Q: What does r2SCAN+U give for CoCuF5 (C2/c)?
A: The largest spin moment within a sphere is 3.11 μB, the mean spin splitting in the top 1 eV of filled states is 0.018 eV, the mean spin splitting in the bottom 1 eV of empty states is 0.012 eV and the best other order less best altermagnet is 8.0 meV per magnetic atom.

Q: What does r2SCAN+U give for NiMg2O3 (Immm)?
A: The largest spin moment within a sphere is 1.68 μB.

Q: What does r2SCAN meta-GGA give for Ba3Rh4Cu2 (C2/m)?
A: The largest spin moment within a sphere is 0.47 μB.

Q: What does r2SCAN+U give for Li2NiMnP2O8 (P21/m)?
A: The largest spin moment within a sphere is 4.23 μB.

Task: estimate the r2SCAN meta-GGA result for Ga8CoGd2 (P4/mmm).
Answer: largest spin moment within a sphere 7.10 μB

Task: estimate the r2SCAN+U result for PtCu2O4 (C2/m).
Answer: largest spin moment within a sphere 0.63 μB

Q: What does r2SCAN meta-GGA give for Pt4Pd5V4 (I4/m)?
A: The largest spin moment within a sphere is 1.50 μB, the mean spin splitting in the top 1 eV of filled states is 0.067 eV, the mean spin splitting in the bottom 1 eV of empty states is 0.070 eV, the largest spin polarisation of a current is 31 % and the best other order less best altermagnet is 4.4 meV per magnetic atom.

Q: What does r2SCAN+rVV10 give for SnMnBa2Se5 (Cmc21)?
A: The largest spin moment within a sphere is 4.40 μB and the best other order less best altermagnet is -3.9 meV per magnetic atom.

Q: What does r2SCAN meta-GGA give for CrMn3Pd12 (P4/mmm)?
A: The largest spin moment within a sphere is 4.22 μB.

Q: What does r2SCAN+U give for VMn2O5 (C2/c)?
A: The largest spin moment within a sphere is 4.11 μB, the mean spin splitting in the top 1 eV of filled states is 0.080 eV, the mean spin splitting in the bottom 1 eV of empty states is 0.091 eV and the best other order less best altermagnet is 3.4 meV per magnetic atom.

Task: estimate the r2SCAN meta-GGA result for MnMgTl2O6 (R3).
Answer: largest spin moment within a sphere 2.49 μB

Task: estimate the r2SCAN+rVV10 result for NpPbK2S4 (P2/m).
Answer: largest spin moment within a sphere 2.96 μB

Task: estimate the r2SCAN meta-GGA result for Ir2CrHf (P4/mmm).
Answer: largest spin moment within a sphere 3.24 μB

Q: What does r2SCAN+rVV10 give for Rb2VSe5 (C2)?
A: The largest spin moment within a sphere is 0.92 μB.

Task: estimate the r2SCAN meta-GGA result for AgNb2O6 (P21/c).
Answer: largest spin moment within a sphere 0.41 μB and best other order less best altermagnet -32 meV per magnetic atom

Task: estimate the r2SCAN meta-GGA result for Y2FeSi2 (C2/m).
Answer: largest spin moment within a sphere 2.40 μB